An O atom (bonded to 1 In and 2 Ga at 1.82 to 2.06 Å) in glassy InGaZnO₄ (undefected host, quenched structure no. 3) was studied in r2SCAN with semicore states (remark: such values missed their lab check; a learned potential made the glass), where its ¹⁷O C_Q equals 4.61 MHz.